Computed values

We ran PBEsol on rescaled r2SCAN geometries on O trapped at a vacancy of Ta in TiTaN$_{2}$ [I4$_{1}$/amd] (remark: not checked against measurements; the real crystal is probably full of vacancies, unlike this ideal one; the lone vacancy reconstructs, with one Ti atom moved from its own site to a site of Ta) and found that its base-10 logarithm of the number of vacancies per host atom needed to bind half of the oxygen atoms at 100 °C is -17.9, its base-10 logarithm of the number of vacancies per host atom needed to bind half of the oxygen atoms at 400 °C is -10.1 and its base-10 logarithm of the number of vacancies per host atom needed to bind half of the oxygen atoms at 800 °C is -6.5.
When a periodic (110) heterostructure of alternating SrTiO$_{3}$ and CaTiO$_{3}$ perovskite layers (1 and 3 cation planes in turn, stress-free, space group Pcc2) is calculated with PBEsol (remark: not checked against measurements), the lowest optical phonon frequency ω(Γ) for the 80-atom cell with no LO-TO correction is 74 1/cm and the maximum optical phonon frequency at Γ (80-atom cell, LO–TO splitting neglected) is 810 1/cm.
When the V$_{Al}$-C$_{i}$ complex in AuAl [P2$_{1}$/m] (vacancy at the Al 2e site (NN Au at 2.59 Å), cell angle β = 92°) is calculated with r2SCAN (remark: not checked against measurements; a lower pair with a displaced host atom isn't counted; may depend on the cell's size; only metastable, as the same atoms are lower as a pair), the formation energy above that of the most favorable C site, at the Au-rich extreme where the formation energy of a native defect falls to zero is 0.98 eV, the formation energy above that of the most favorable C site, at the Al-rich extreme where the formation energy of a native defect falls to zero is 2.91 eV and the defect formation energy relative to the lowest-energy C site, with chemical potentials halfway between their extremes is 1.94 eV.
We ran HSE06 on O vacancy decorated with 2 F atoms near the (001) interface of monoclinic HfO$_{2}$ on amorphous SiO$_{2}$ (z = 0.8 Å into m-HfO$_{2}$, with z = 0 at interface 2) (remark: one site in one model) and found that its total spin magnetisation in charge state 0 is 0.00 μ_B.
We ran HSE06 on r2SCAN geometries on the O atom (of those within 4 Å) whose 1s level changes most at an O vacancy (charge +2) in a-Ga-Zn-O (cation ratio Ga:Zn = 1:1) (remark: such values missed their lab check; a learned potential made the glass; most sites include a lasting rearrangement of the glass) and found that its mean ¹⁷O abs(C_Q), 5 sites bonded to 3 Ga is 5.96 MHz, its average absolute ¹⁷O quadrupole coupling constant C_Q for the 5 sites where O is bonded to 3 Ga and 1 Zn is 2.94 MHz and its average absolute ¹⁷O quadrupole coupling constant C_Q for the 7 sites where O is bonded to 1 Ga and 2 Zn is 4.92 MHz.
We ran HSE06 on r2SCAN+rVV10 geometries on 2H-MoSe$_{2}$ (P63/mmc) with a substitutional Sb_Se density of 6.7×10²⁰ cm⁻³ (2.08% of the Se sublattice) (bulk layered structure, periodically repeated neutral impurities, r2SCAN+rVV10 lattice of the pure host, spin-orbit coupling not included) (remark: this method missed its lab check) and found that its m$_{opt}$,c of the pristine host under rigid-band hole doping to the same carrier concentration is 1.23 m0 and its conductivity effective mass perpendicular to c for the undoped host with rigid bands at the same hole concentration is 0.806 m0.
When the reaction Si-C + CH3OH → Si-OCH3 + H-C of one molecule with one Si-C bond in organosilicate glass (SiCOH) with CH2 as a quarter of its bridges (modelled as Si32C16O48H32) (at one 1.86 Å bond picked for a low transition state, with the attacked Si bonded to 3 O and 1 C, and the leaving C to 2 H and 2 Si at angles of 108°, 111° and 114° to the bond) is calculated with transition-state theory on r2SCAN+rVV10 (remark: not checked against measurements; the glass is a bond-switching model; no tunnelling or back reaction), the base-10 logarithm of the ZPE-inclusive rate prefactor in s⁻¹ at 25 °C is 14.8, the log10 of the rate constant in s⁻¹ from the pre-reaction complex at 400 °C is -0.9, the common logarithm of the rate per bond in s⁻¹ at sorption equilibrium with 1 bar of gas at 400 °C is -6.1, the base-10 logarithm of the ZPE-inclusive rate prefactor in s⁻¹ at 400 °C is 13.5, the log10 of the rate constant in s⁻¹ from the pre-reaction complex at 900 °C is 4.9 and the common logarithm of the rate per bond in s⁻¹ at sorption equilibrium with 1 bar of gas at 900 °C is -1.4.
When N$_{i}$ in ZnO (within the relaxation time approximation at 300 K, 1 × 10^20 defects per cm^3, each with charge +1 and 2 unpaired electrons, no scattering by free carriers) is calculated with r2SCAN + T-matrix and Boltzmann transport (remark: this method missed its lab check on dopants that give free carriers; the defect's scattering is probably a little low; leaves out scattering by the defect's spin or reorientation; rough, as an atom is too loosely held to be harmonic), the phonon frequency at 50% cumulative lattice thermal conductivity is 1.9 THz and the phonon mean free path at 50% cumulative thermal conductivity is 130 nm.
When the Li$_{Zn}$-Al$_{Ga}$ complex in InGaZnO$_{4}$ [P2/m] (cation-ordered structure, total magnetic moment 1 μB for q = 0 and 0 μB for q = -1) is calculated with HISS (remark: the pair isn't bound at some charges; this method missed its lab check), the (-/0) acceptor level above the valence band is 1.00 eV and the (-/0) acceptor level below the conduction band is 3.04 eV.
We ran DD-PBE0 on r2SCAN+rVV10 geometries on (Er, F) co-doped anatase TiO$_{2}$ (1 Er_Ti + 1 F_O in 16 f.u.) (most stable configuration found, stress-free, Pm symmetry) (remark: not checked against measurements; 4f levels left out) and found that its theoretical E$_{gap}$ is 3.6 eV.
We ran HSE06 on W on Si's site in zinc-blende SiGe [F-43m] (an ordered alloy, in its lowest form at each charge) (remark: the same atoms are lower as another defect; the spin is unsure; not checked against measurements) and found that its (-/0) acceptor level above the valence band is 1.05 eV, its pressure derivative of the (0/-1) level position above the valence-band maximum is -5 meV/GPa and its rate of change with pressure of E$_{C}$ − E$_{T}$ for the (0/-1) level is -13 meV/GPa.
When (0001)-oriented wurtzite Al$_{0.67}$Sc$_{0.33}$N between shorted (110)-oriented tungsten electrodes (8 cation planes thick, ordered alloy with zigzag chains of the rarer cation, bcc W strained to fit the film, abrupt single-domain model, with 1/3 N removed for each outermost cation at its top interface, polarized toward the top interface) is calculated with TASK on r2SCAN+rVV10 geometries (remark: the same calculation in HSE06 missed its lab check), the Φ$_{n}$ (P pointing away from the interface) is 1.32 eV, the E$_{C}$ − E$_{F}$ at the interface that the polarisation points towards is 1.46 eV, the hole SBH at the interface on the tail side of the polarization vector is 2.65 eV and the hole barrier Φ$_{h}$ at the interface with positive bound polarization charge is 2.51 eV.